{"formula": "La4Ge2Br3Cl", "sg": "Cm", "xc": "r2SCAN0", "calculated lowest direct bandgap [eV]": 1.534}
{"formula": "WAlO4", "sg": "C2/m", "case": "+4.5% shear strain between [100] and [010]", "xc": "SCAN0", "calculated lowest direct bandgap [eV]": 3.391}
{"formula": "ZrTiSn2C4", "sg": "P3m1", "xc": "optB86b-vdW", "calculated lowest direct bandgap [eV]": 1.265}
{"formula": "cubic distrontium silicide", "sg": "Fm-3m", "xc": "HSEsol", "calculated lowest direct bandgap [eV]": 0.732}
{"formula": "GaAl3BAs5", "sg": "R3m", "xc": "DFT-HSE06", "calculated lowest direct bandgap [eV]": 0.883}
{"formula": "AuZnGaSe3", "sg": "Cm", "xc": "HISS+SOC", "calculated lowest direct bandgap [eV]": 0.768}
{"formula": "Ga3AlAs2Sb2", "sg": "Pmm2", "xc": "Hartree-Fock", "remark": "doubtful: differences from other cells or methods may come from unequal k-meshes, smearings or other settings", "calculated lowest direct bandgap [eV]": 6.343}
{"formula": "Cs2RbBr3", "sg": "P-3m1", "xc": "sX-LDA", "calculated lowest direct bandgap [eV]": 4.793}
{"formula": "CsHS", "sg": "P21/m", "xc": "DFT-HSE06", "calculated lowest direct bandgap [eV]": 4.207}
{"formula": "AlB2N3", "sg": "Cmc21", "case": "at 12 GPa", "xc": "evGW0@PBEsol", "calculated lowest direct bandgap [eV]": 6.482}
{"formula": "MgLa2GeO6", "sg": "R-3", "case": "at 5 GPa", "xc": "PBE0", "calculated lowest direct bandgap [eV]": 6.933}
{"formula": "Cd4ZnS4Te", "sg": "Imm2", "xc": "DFT-r2SCAN", "calculated lowest direct bandgap [eV]": 0.965}